Simulation summary

Q: What does r2SCAN give for Li2Y2FeS5 [C2/m]?
A: The net magnetization is 0.00 μB per atom.